First-principles data

PET-OMat-S (machine-learned potential) run on C15 ScAl2 (space group Fd-3m), +3% biaxial strain in the (001) plane finished: lowest optical phonon frequency at Γ (imaginary shown as negative) = 146.3 cm^-1
PBEsol run on sodium tantalum oxide (space group R3c) finished: lowest optical phonon frequency at Γ (imaginary shown as negative) = 42.71 cm^-1, average electronic part of the relative permittivity = 5.282, orientationally averaged refractive index in the long-wavelength limit = 2.298, refractive index difference ne − no = 0.017
PET-OMat-S (machine-learned potential) run on AlBSb2, isolated sheet finished: lowest optical phonon frequency at Γ (imaginary shown as negative) = -99.57 cm^-1
r²SCAN run on AuTlTe2 (space group I-4m2) finished: lowest optical phonon frequency at Γ (imaginary shown as negative) = 32.53 cm^-1
PET-OMat-S+D3(BJ) (machine-learned potential) run on CdI2-type hafnium diselenide, (0001) biaxial strain, ε = +1.5% finished: lowest optical phonon frequency at Γ (imaginary shown as negative) = 87.12 cm^-1
r²SCAN+rVV10 run on CaPb3I8, isolated sheet finished: lowest optical phonon frequency at Γ (imaginary shown as negative) = 25.97 cm^-1
PET-MAD-S 1.6 (machine-learned potential) run on cubic STO, P = 12 GPa finished: lowest optical phonon frequency at Γ (imaginary shown as negative) = 139.5 cm^-1
rev-vdW-DF2 run on BN, sheet, +3% biaxial strain in its plane finished: lowest optical phonon frequency at Γ (imaginary shown as negative) = 808.6 cm^-1
PET-OMat-S (machine-learned potential) run on NiAs-type nickel(II) telluride (space group P6_3/mmc) finished: lowest optical phonon frequency at Γ (imaginary shown as negative) = 97.05 cm^-1
SevenNet-0+D3(BJ) (machine-learned potential) run on NaLiBi2O6 (space group R32) finished: lowest optical phonon frequency at Γ (imaginary shown as negative) = -185.7 cm^-1
PBEsol run on HgZn3S4 (space group Pm), +2% biaxial strain in the (010) plane finished: lowest optical phonon frequency at Γ (imaginary shown as negative) = 34.07 cm^-1
PBEsol run on K5NaSe3 (space group P-62m) finished: lowest optical phonon frequency at Γ (imaginary shown as negative) = -32.55 cm^-1
SevenNet-0 (machine-learned potential) run on RuCoSi4 (space group P4/mmm) finished: lowest optical phonon frequency at Γ (imaginary shown as negative) = 98.80 cm^-1
SevenNet-l3i5 (machine-learned potential) run on SrPbZr2O6 (space group Pmm2) finished: lowest optical phonon frequency at Γ (imaginary shown as negative) = 58.30 cm^-1
MACE-MPA-0+D3(BJ) (machine-learned potential) run on magnesium tin nitride (space group P3m1) finished: lowest optical phonon frequency at Γ (imaginary shown as negative) = 115.5 cm^-1
MACE-MPA-0 (machine-learned potential) run on CrMn3O8 (space group C2/m) finished: lowest optical phonon frequency at Γ (imaginary shown as negative) = 104.3 cm^-1
MACE-MPA-0 (machine-learned potential) run on TiSiO4 (space group Pmn21) finished: lowest optical phonon frequency at Γ (imaginary shown as negative) = 122.6 cm^-1
SevenNet-0 (machine-learned potential) run on ordered Zn0.5Hg0.5S (space group P-4m2), uniaxial [100] strain of +0.75% finished: lowest optical phonon frequency at Γ (imaginary shown as negative) = 51.74 cm^-1
SevenNet-0 (machine-learned potential) run on CuCo2Pd (space group P4mm) finished: lowest optical phonon frequency at Γ (imaginary shown as negative) = 107.6 cm^-1
PET-OMAD-S (machine-learned potential) run on Ga2Al3BAs6 (space group P3m1) finished: lowest optical phonon frequency at Γ (imaginary shown as negative) = 39.24 cm^-1
r²SCAN run on ordered Mg0.6Zn0.4S (space group I4/mmm) finished: lowest optical phonon frequency at Γ (imaginary shown as negative) = 24.42 cm^-1
PBEsol run on Mg6SSe5 (space group R3) finished: lowest optical phonon frequency at Γ (imaginary shown as negative) = 56.94 cm^-1, average electronic part of the relative permittivity = 4.670, orientationally averaged refractive index in the long-wavelength limit = 2.161, refractive index difference ne − no = 0.032
SevenNet-0 (machine-learned potential) run on NbTi2SnO8 (space group Imm2) finished: lowest optical phonon frequency at Γ (imaginary shown as negative) = 87.57 cm^-1
PBEsol run on cubic potassium antimonide, P = 1 GPa finished: lowest optical phonon frequency at Γ (imaginary shown as negative) = 71.63 cm^-1
LDA run on HgZnSSe (space group R3m), (0001) biaxial strain, ε = +2% finished: lowest optical phonon frequency at Γ (imaginary shown as negative) = 33.26 cm^-1
LDA run on ordered GaTe0.5Se0.5 (space group P-6m2) finished: lowest optical phonon frequency at Γ (imaginary shown as negative) = 19.40 cm^-1
SevenNet-l3i5 (machine-learned potential) run on Fe3Sb (space group Pm-3m) finished: lowest optical phonon frequency at Γ (imaginary shown as negative) = 61.07 cm^-1
LDA run on 2H-silicon carbide (space group P6_3mc), uniaxial [0001] strain of -1% finished: lowest optical phonon frequency at Γ (imaginary shown as negative) = 264.0 cm^-1
r²SCAN+rVV10 run on PtSeTe (space group P3m1), at 1 GPa finished: lowest optical phonon frequency at Γ (imaginary shown as negative) = 130.8 cm^-1
PET-MAD-S 1.6 (machine-learned potential) run on Ta2NbBiO10 (space group Amm2) finished: lowest optical phonon frequency at Γ (imaginary shown as negative) = 40.06 cm^-1
PBE run on LaLuAl2O6 (space group I-42m) finished: lowest optical phonon frequency at Γ (imaginary shown as negative) = -155.1 cm^-1
PET-OMAD-S (machine-learned potential) run on HfW2TiO8 (space group Cmm2) finished: lowest optical phonon frequency at Γ (imaginary shown as negative) = 107.8 cm^-1